Compound  Space group  Case  Theory  Remark  Result
hexagonal Bi1 C2 Nb1  P6_3mc, hexagonal  at 1 gigapascals  HSE06+D3(BJ)-ATM  -  theoretical band gap 0.59 eV
KInS2  R-3m  +0.75% biaxial strain in the (0001) plane  MACE-MPA-0 (machine-learned potential)  -  energy relative to the unstrained cell 0.883 meV/atom; mean in-plane stress, positive in tension 0.760 GPa
monoclinic Hf1 S2 Se2 Sn1  P2/m, monoclinic  -  PBE+D3(BJ)  -  formation energy -0.94 eV/atom
orthorhombic Mg1 Pb1  Pmma, orthorhombic  +3% biaxial (001) strain at constant perpendicular cell length  GGA-PBE  without LO-TO splitting  highest zone-center phonon frequency 154 cm-1
cubic Ni1 Sb1 Sc1  F-43m, cubic  cell parameters taken from YNiSb  GGA-PBE  doubtful: the gap is so narrow that the bands may be inverted  mean electron effective mass 0.91 m_e
Ta2WCo9  R3m  +1.5% uniaxial strain along [11-20]  GGA-PBEsol  -  volume 11.5 Å³/atom
cubic SrTiO3  Pm-3m, cubic  -  GGA-PBE  doubtful  hole mass (harmonic mean over directions) 1.183 m_e
monoclinic O7 Si2 Y2  P2_1/m, monoclinic  +2% [100] uniaxial strain, lateral dimensions fixed  HSE06@PBE  -  theoretical smallest direct gap 7.092 eV
HfZrCl8  P2  +1.5% biaxial strain in the (001) plane  optB88-vdW  -  theoretical smallest direct gap 3.435 eV
monoclinic Ge1 Ir1 Pt1 Si1  Pm, monoclinic  -  GGA-PBE  -  formation energy -0.57 eV/atom
alpha-Cr2O3  -  -0.5% (0001) biaxial strain  PBEsol+U  -  net magnetic moment 0.00 μB/atom
orthorhombic Ni1 Pt1 Sr1  Imma, orthorhombic  -  GGA-PBE  -  volume 18.8 Å³/atom
CeMg2Si2-type BaPd2As2  -  -  GGA-PBE  -  formation energy -0.77 eV/atom
tetragonal Mg1 O2 Zn1  P-4m2, tetragonal  -  rigid-ion Morse (force field)  -  volume 11.9 Å³/atom
trigonal Co1 Pt1 Ru1 Si6  P3m1, trigonal  -  PET-OMat-S (machine-learned potential)  without LO-TO splitting  highest zone-center phonon frequency 362 cm-1
orthorhombic C3 Nb1 Zr2  Immm, orthorhombic  -  PET-OMAD-S (machine-learned potential)  -  formation energy -0.88 eV/atom
trigonal C2 Si1 W1  P3m1, trigonal  -  GGA-PBE  doubtful: it includes the strain energy of another functional's geometry  formation energy 0.15 eV/atom
trigonal Hf3 S8 V1  P-3m1, trigonal  +2% biaxial (0001) strain at constant perpendicular cell length  HSE03  -  net magnetic moment 0.08 μB/atom
4H-ZnS  P6_3mc, hexagonal  -2.25% (0001) biaxial strain  GGA-PBEsol  -  lowest optical phonon at the zone centre (negative if imaginary) 49.52 cm⁻¹
Sr3HfTiO7  I4mm  -  GGA-PBEsol  -  mean electron effective mass 0.65 m_e
Ru2GeSi  P21  +0.75% uniaxial strain along [010]  r²SCAN  -  energy relative to the unstrained cell 0.429 meV/atom; uniaxial stress, positive in tension 1.306 GPa
monoclinic Cr1 Na1 O2  C2/m, monoclinic  at 4 gigapascals  revTPSS  -  net magnetic moment 0.00 μB/atom
rhombohedral Au1 C2 N2 Na1  R-3, rhombohedral  at 5 gigapascals  r²SCAN+rVV10  -  theoretical band gap 0.71 eV
rhombohedral Hf1 Mn1 Ni2 O6  R3, rhombohedral  -  PET-OMat-S (machine-learned potential)  not the ground state  lowest optical phonon at the zone centre (negative if imaginary) 149.4 cm⁻¹
cubic O1 Te1 Zr1  F-43m, cubic  -  PBE0@PBE  -  theoretical band gap 2.54 eV
half-Heusler NiTiSb  -  cell parameters taken from NiMnSb  GGA-PBEsol  -  density of states within about 0.2 eV of the Fermi level 1.035 states/eV per atom; mean Fermi velocity 2.559 10⁵ m/s; largest spin moment on one atom 0.000 μB; Drude plasma energy (mean over directions) 3.714 eV; resistivity times mean free path, ρλ (mean over directions) 10.51 10⁻¹⁶ Ω m²
tetragonal Ag1 Lu1 Pr1 Zn1  P4mm, tetragonal  -  GGA-PBEsol  doubtful  density of states within about 0.2 eV of the Fermi level 2.747 states/eV per atom; spin polarisation near the Fermi level 77.84 %; largest spin moment on one atom 2.125 μB
tetragonal Ge4 Ni3 Pt1  P4/mmm, tetragonal  -  PET-OMat-S (machine-learned potential)  -  formation energy -0.07 eV/atom
orthorhombic N5 Ta3  Cmcm, orthorhombic  -3% (001) biaxial strain  HSE06@PBE  -  theoretical band gap 2.20 eV
hexagonal C1 Hf2 Mo2 N3  P-6m2, hexagonal  ε_[11-20] = +1.5%, uniaxial  GGA-PBEsol  -  lattice constant a 2.978 Å; lattice constant c 11.32 Å; density 11.42 g/cm³; mean distance to the nearest neighbour 2.223 Å; shortest distance from Hf to its first shell of neighbours 2.239 Å; longest distance from Hf to its first shell of neighbours 2.255 Å
AuAlO2  R-3m  -  PBE+D3  -  volume 11.1 Å³/atom
rhombohedral Al1 Ga2 In1 O6  R3, rhombohedral  -  MACE-MPA-0+D3(BJ) (machine-learned potential)  without LO-TO splitting  highest zone-center phonon frequency 667 cm-1